{"compound": "orthorhombic InSn", "space_group": "#67", "system": "1.5 GPa", "method": "MACE-MPA-0 (machine-learned potential)", "remark": "doubtful: it relaxed to a cell whose proportions differ from the given one's by over 8%; without LO-TO splitting", "highest optical phonon frequency at Γ [1/cm]": 109}